Compound	System	Functional	Remark	IR intensity per cell with the field normal to the surface [km/mol]
α-cristobalite SiO2(101) slab bearing 4.9 single silanols (≡Si-OH) per square nanometer of surface	band of the Si-O stretch of OH bonded to Si (2 modes per cell) at the reacting site before the step Hf-O-H* + GaMe3 → Hf-O-GaMe2* + CH4 (earlier: HfCl4 binds at O-H and loses Cl as HCl, then H2O replaces the grafted group's Cl with OH, releasing HCl (three times)), supercell cross-section 1.6 nm²	PBEsol	not checked against measurements	67
β-Si3N4(0001) with 6.0 OH/nm² and 6.0 NH/nm²	band of the N-H stretch of hydrogen-bonded NH bonded to two Si (one mode per cell) at the reacting site after the step O-H* + Hf(NMe2)4 → O-Hf(NMe2)3* + HNMe2, supercell cross-section 1.5 nm²	r2SCAN+rVV10	not checked against measurements; the product may have lower forms	48
otherwise H-covered Si(110)	band of the symmetric C-H stretch of CH3 bonded to Si (mixed with the symmetric C-H stretch of CH3 bonded to Ga; one mode per cell) at the reacting site after the step Ga(CH3)3(g) → Ga(CH3)2* + CH3* (at two bonded surface atoms (bare Si and bare Si)), 1.3 nm² cell	PBEsol	not checked against measurements; the product may have lower forms	2.4